compound  system  method  remark  average tungsten Born charge along a [e]  mean W BEC along b [e]  mean Z*cc(W) [e]  average oxygen Born charge along a [e]  mean O BEC along b [e]  mean Z*cc(O) [e]
rutile-phase TiO2 containing 2 Ga and 1 W in place of Ti atoms per 16 formula units  energetically lowest arrangement found, zero-stress geometry, Fmm2, a_rutile ≤ b_rutile (ideal rutile cell)  PBEsol on r²SCAN+rVV10 geometries  not checked against measurements  8.47  8.47  8.84  -2.94  -2.94  -3.54